According to r2SCAN+rVV10, Nb_2 on H-terminated Si(100)-(2×1), one H per dimer atom (lowest-energy configuration found, surface reaction allowed) (remark: an atom lies within the surface; the lowest form lies wholly beneath the top layer; it reacts with the surface, and a lower structure may well be missing) has a d_min(Nb-Nb) in the cluster of 3.34 Å, a shortest adsorbate–Si(surface) distance of 2.41 Å, a net atomic charge summed over the cluster, Bader method of 1.59 e, a total Hirshfeld spin moment of the cluster of 1.1 μB and an E_adh, frozen free-cluster reference (positive = bound) of 8.36 eV.

According to r2SCAN+rVV10, a 5-atom Nb cluster on Ru(0001) covered by a full monolayer of H in fcc hollow sites (most stable horizontal arrangement) has a d_min(Nb-Nb) in the cluster of 2.58 Å, a shortest adsorbate–H(surface) distance of 1.93 Å, a net atomic charge summed over the cluster, Bader method of 2.98 e, a total Hirshfeld spin moment of the cluster of 1.1 μB and an E_adh, frozen free-cluster reference (positive = bound) of 13.93 eV.

At the DFT-PBEsol level, an adsorbed niobium cluster of 4 atoms on the clean Ti-terminated TiN(111) surface (most stable horizontal arrangement) (remark: includes a change of the slab's own moment; the slab's magnetism may be an artefact) shows a d_min(Nb-Nb) in the cluster of 2.44 Å, a shortest adsorbate–Ti(surface) distance of 2.63 Å, a net atomic charge summed over the cluster, Bader method of -1.58 e, a total Hirshfeld spin moment of the cluster of 0.0 μB and an E_adh, frozen free-cluster reference (positive = bound) of 13.29 eV.

According to r2SCAN+rVV10, Nb_2 cluster on monolayer MoSe2 (most stable structure that is 3D or stands on the surface) has a d_min(Nb-Nb) in the cluster of 2.05 Å, a shortest adsorbate–Se(surface) distance of 2.66 Å, a net atomic charge summed over the cluster, Bader method of 0.62 e, a total Hirshfeld spin moment of the cluster of 2.0 μB and an E_adh, frozen free-cluster reference (positive = bound) of 1.59 eV.

According to r2SCAN+rVV10, a 4-atom Nb cluster on bare NiAl(110) (lowest heaped or upright form) has a d_min(Nb-Nb) in the cluster of 2.44 Å, a shortest adsorbate–Ni(surface) distance of 2.49 Å, a net atomic charge summed over the cluster, Bader method of 0.70 e, a total Hirshfeld spin moment of the cluster of 0.4 μB and an E_adh, frozen free-cluster reference (positive = bound) of 9.24 eV.

According to r2SCAN+rVV10, 6-atom Nb cluster on the Pt(111) surface (most stable structure that is 3D or stands on the surface) (remark: the program warned about an electronic state) has a d_min(Nb-Nb) in the cluster of 2.49 Å, a shortest adsorbate–Pt(surface) distance of 2.47 Å, a net atomic charge summed over the cluster, Bader method of 4.11 e, a total Hirshfeld spin moment of the cluster of 1.1 μB and an E_adh, frozen free-cluster reference (positive = bound) of 22.08 eV.

According to r2SCAN+rVV10, 3-atom Nb cluster on the Al(111) surface (most stable horizontal arrangement) has a d_min(Nb-Nb) in the cluster of 2.53 Å, a shortest adsorbate–Al(surface) distance of 2.66 Å, a total Hirshfeld spin moment of the cluster of 0.0 μB and an E_adh, frozen free-cluster reference (positive = bound) of 8.63 eV.